Compound & Space group & System & Functional & Remark & Isotropic hyperfine constant a(²⁹Si) [MHz] & Silicon-29 dipolar hyperfine coupling constant (A∥ − A$_{iso}$)/2 [MHz] \\
\hline
Si & - & substitutional Pd atom, charge -1, spin 1/2, about C1 symmetry, nucleus: Si with 4 Si at 2.34 to 2.36 Å, 3.88 Å from the atom with the most spin & HSE06 hybrid DFT & not the lowest state that a search found; the ground state is unsure; rough, as it's sensitive to the k-mesh; the isotropic part lacks core polarization & -27.7 & -3.87 \\
beta-Si3N4 & P63/m & C on N's site next to P on Si's site, charge +1, spin 1/2, on the N site with 3 Si at a mean 1.73 Å, about Cs symmetry, nucleus: Si with 4 N at 1.73 to 1.75 Å, 3.4 Å from the atom with the most spin, mean of 2 alike & PBEsol on HSE06 geometries & the isotropic part lacks core polarization & 2.67 & -0.46 \\